Computed values

[HSE06//r2SCAN+rVV10] Cl-covered AlN(101̄0) at a coverage of 6.5 Cl atoms/nm², starting from the clean surface, reaction HCl(g) → Cl(surface) + 1/2 H2(g), 0.93 nm² supercell (remark: not checked against measurements; a rebuilt layer, which a real surface needn't reach): average ΔE of reaction over the coverage range from zero to the present coverage = -1.13 eV